Simulation summary

Within r2SCAN, Ba3Sr4Gd3Y3PtTe12 (space group R3) is found to have a density of 5.77 g/cm³, an energy above competing phases of 56 meV/atom and a cohesive energy of 4.50 eV/atom.
Y2BC2H (space group Pnma) was studied in HSE06, where its calculated band gap equals 0.69 eV.